[HSE] monoclinic HfO2 (space group P21/c), vanadium (V, which isn't a vacancy) on Hf's site, in its lowest form at each charge (remark: not checked against measurements): relaxation volume ΔV_rel of the 0 charge state = -5.7 Å3
[r²SCAN] 4H-silicon carbide, Vac_{Si}-Se_{Si}, in the lowest-energy configuration along its migration path (remark: a rival form or path lies close; not checked against measurements): relaxation volume in charge state +1 with the Fermi level at the valence band maximum = -5.0 Å3, relaxation volume of the defect with charge +1, electron chemical potential at the CBM = -4.7 Å3